Within transition-state theory on r2SCAN+rVV10, tris(acetylacetonato)ruthenium adsorbed on Cu (111), bare (1.48 nm² surface unit cell, gas-phase pressure of 10 Pa) (remark: a lower, reacted state exists) is found to have a lg θ_eq for molecular adsorption at 250 °C, with no reactions considered of -5.8.
Within transition-state theory on ωB97M-V//r2SCAN+rVV10, bis(ethylcyclopentadienyl)ruthenium adsorbed on a full inhibitor layer of aniline (bound by aniline → C6H6N* + H*; 1.7 per nm²) on bare amorphous HfO2 (1.19 nm² cell, gas at 10 Pa) (remark: not checked against measurements; crowded by its periodic images; one patch of a glass that a learned potential made; with estimated vibrations) is found to have a lg θ_eq for molecular adsorption at 250 °C, with no reactions considered of -3.8.
MoCl5 adsorbed on Ge(100)-(2×1), with one H on each dimer atom (1.28 nm² cell, gas at 10 Pa) was studied in transition-state theory on HSE06-D3(BJ)//r2SCAN+rVV10 (remark: not checked against measurements; an electron probably moves on adsorption; its electronic state is in doubt), where its lg θ_eq for molecular adsorption at 250 °C, with no reactions considered equals -3.4.
Bis(ethylcyclopentadienyl)ruthenium adsorbed on a full inhibitor layer of aniline (bound by aniline → C6H6N* + H*; 2.7 per nm²), less one molecule per cell, on bare amorphous Al2O3 surface (1.11 nm² surface unit cell, gas-phase pressure of 10 Pa) was studied in transition-state theory on rev-vdW-DF2//r2SCAN+rVV10 (remark: not checked against measurements; crowded by its periodic images; one patch of a glass that a learned potential made; with estimated vibrations), where its lg θ_eq for molecular adsorption at 250 °C, with no reactions considered equals -4.0.
Within transition-state theory on rev-vdW-DF2//r2SCAN+rVV10, bis(ethylcyclopentadienyl)ruthenium adsorbed on a full inhibitor layer of butanethiol (bound by BuSH → C4H9S* + ½ H2; 6.1 per nm²) on W (110), bare (1.48 nm² surface unit cell, gas-phase pressure of 10 Pa) (remark: not checked against measurements; with estimated vibrations) is found to have a lg θ_eq for molecular adsorption at 250 °C, with no reactions considered of -11.3.
Trimethylindium adsorbed on a full inhibitor layer of aniline (bound by aniline → C6H6N* + ½ H2; 4.5 per nm²), less one molecule per cell, on pristine (100) surface of TiN (1.78 nm² surface unit cell, gas-phase pressure of 10 Pa) was studied in transition-state theory on optB88-vdW//r2SCAN+rVV10 (remark: not checked against measurements; with estimated vibrations), where its lg θ_eq for molecular adsorption at 250 °C, with no reactions considered equals -4.2.
Bis(acetylacetonato)dicarbonylruthenium adsorbed on Mo (110), bare (1.54 nm² surface unit cell, gas-phase pressure of 10 Pa) was studied in transition-state theory on r2SCAN+rVV10 (remark: the adsorbed molecule has a nearly broken bond), where its lg θ_eq for molecular adsorption at 250 °C, with no reactions considered equals 0.0.
Within transition-state theory on r2SCAN+rVV10, tetrakis(dimethylamido)hafnium adsorbed on a full inhibitor layer of butanethiol (bound by BuSH + OH* → C4H9S* + H2O; 5.8 per nm²) on hydroxylated hexagonal La2O3(0001) slab with a surface OH concentration of 10.0 nm⁻² (1.20 nm² surface unit cell, gas-phase pressure of 10 Pa) (remark: not checked against measurements; the slab has a lower form; the surface has many forms, and lower ones may exist; with estimated vibrations) is found to have a lg θ_eq for molecular adsorption at 250 °C, with no reactions considered of -10.0.
Tetrakis(ethylmethylamido)hafnium adsorbed on a full inhibitor layer of pyridine (bound by pyridine → pyridine*; 2.5 per nm²) on Ru (0001), bare (1.57 nm² surface unit cell, gas-phase pressure of 10 Pa) was studied in transition-state theory on rev-vdW-DF2//r2SCAN+rVV10 (remark: not checked against measurements; with estimated vibrations), where its lg θ_eq for molecular adsorption at 250 °C, with no reactions considered equals -9.3.
Tetrakis(dimethylamido)hafnium adsorbed on a full inhibitor layer of butylphosphonic acid (bound by BuPO3H2 + OH* → PC4H10O3* + H2O; 3.4 per nm²) on amorphous MoO3, OH coverage 4.1 nm⁻² (native MoOx model) (1.46 nm² surface unit cell, gas-phase pressure of 10 Pa) was studied in transition-state theory on rev-vdW-DF2//r2SCAN+rVV10 (remark: not checked against measurements; its electronic state is in doubt; one patch of a glass that a learned potential made; with estimated vibrations), where its lg θ_eq for molecular adsorption at 250 °C, with no reactions considered equals -8.1.
Within transition-state theory on r2SCAN+rVV10, Mo(CO)6 adsorbed on hydroxylated rutile SnO2(110), with 4.7 terminal OH and 4.7 bridging OH per nm² (1.29 nm² cell, gas at 10 Pa) (remark: not checked against measurements; sensitive to the slab's thickness) is found to have a lg θ_eq for molecular adsorption at 250 °C, with no reactions considered of -9.2.
H2 adsorbed on hydroxylated monoclinic ZrO2(-111), with 4.5 bridging OH per nm², carrying the product of O-H* + MoO2(acac)2 → O-MoO2(acac)* + Hacac (1.33 nm² surface unit cell, gas-phase pressure of 10 Pa) was studied in transition-state theory on r2SCAN+rVV10 (remark: not checked against measurements), where its lg θ_eq for molecular adsorption at 250 °C, with no reactions considered equals -7.7.
HfCl4 adsorbed on a full inhibitor layer of 3-hexyne (bound by hexyne + H* → C6H11*; 2.7 per nm²), less one molecule per cell, on amorphous WO3 with 4.1 OH per nm² (a model of tungsten's native oxide) (1.46 nm² cell, gas at 10 Pa) was studied in transition-state theory on HSE06-D3(BJ)//r2SCAN+rVV10 (remark: not checked against measurements; one patch of a glass that a learned potential made; the adsorbed precursor has a lower state, perhaps behind a barrier; with estimated vibrations), where its lg θ_eq for molecular adsorption at 250 °C, with no reactions considered equals -4.3.
Within transition-state theory on r2SCAN+rVV10, H2 adsorbed on amorphous SiO2 with 4.1 OH per nm², carrying the product of O-H* + CoCp(CO)2 → O-Co(CO)2* + CpH (1.45 nm² cell, gas at 10 Pa) (remark: not checked against measurements; one patch of a glass that a learned potential made; the precursor's own reaction is doubtful; the slab has a lower form) is found to have a lg θ_eq for molecular adsorption at 250 °C, with no reactions considered of -7.1.
H2 adsorbed on amorphous Ta2O5 with 4.7 OH per nm², carrying the product of O-H* + MoOF4 → O-MoOF3* + HF (1.27 nm² surface unit cell, gas-phase pressure of 10 Pa) was studied in transition-state theory on rev-vdW-DF2//r2SCAN+rVV10 (remark: not checked against measurements; one patch of a glass that a learned potential made; the precursor's own reaction is doubtful; the slab has a lower form), where its lg θ_eq for molecular adsorption at 250 °C, with no reactions considered equals -7.1.
Within transition-state theory on HSE06-D3(BJ)//r2SCAN+rVV10, H2 adsorbed on β-Si3N4(0001) with 6.0 OH and 6.0 NH per nm², carrying the product of O-H* + Ru(PhEt)(Et-chd) → O-Ru(PhEt)(Et-chd·H)* (1.50 nm² surface unit cell, gas-phase pressure of 10 Pa) (remark: not checked against measurements; the slab has a lower form) is found to have a lg θ_eq for molecular adsorption at 250 °C, with no reactions considered of -7.4.